MeCHO adsorbed on bare Mo(110) (coverage 0.89 per nm², intact) was studied in vdW-DF2, where its length of the shortest adsorbate-to-surface O-Mo bond equals 2.12 angstrom.